Calculated properties

Compound & Space group & System & Functional & Remark & Common logarithm of the equilibrium F-to-host atom ratio in solid solution at 100 °C & Common logarithm of the equilibrium F-to-host atom ratio in solid solution at 400 °C & Common logarithm of the equilibrium F-to-host atom ratio in solid solution at 800 °C \\
\hline
hexagonal Ti$_{2}$AlC & P6$_{3}$/mmc & F$_\text{i}$ defect, p(F$_{2}$) = 1 bar, compound formation neglected & r2SCAN+rVV10 on rescaled r2SCAN geometries & not checked against measurements; beyond the dilute limit, so only a formal value & 40.2 & 20.4 & 11.3 \\
hexagonal Zr (zirconium) & P6$_{3}$/mmc & F bound to a monovacancy, vacancies in thermal equilibrium, F$_{2}$ partial pressure of 1 bar, neglecting compound formation & PBEsol on rescaled r2SCAN geometries & not checked against measurements; beyond the dilute limit, so only a formal value & 25.3 & 12.6 & 6.7 \\
tetragonal Ta$_{4}$N$_{5}$ & I4/m & F$_\text{i}$ defect, HF/H$_{2}$ atmosphere at 1 bar per gas, in the absence of compound formation & RPBE on rescaled r2SCAN geometries & not checked against measurements & -51.3 & -30.6 & -20.9 \\